First-principles data

a (110)-oriented AuCu3 surface in #47 (4.3 Å slab) was studied in PET-OMat-S (machine-learned potential), where its γ_surf equals 1.13 J/m^2.

Within PBEsol, a thin film exposing the (100) face of TaWO4 (thickness ≈ 8 Å, indexed as {001} in the underlying tetragonal cell, Nb substituted for the outermost Ta) (remark: doubtful: the cells may differ in a second way, such as a distortion that only some of them made, so their differences needn't come from the stated change) is found to have a density of states N(E) averaged over approximately EF ± 0.2 eV of 0.304 states/eV per atom.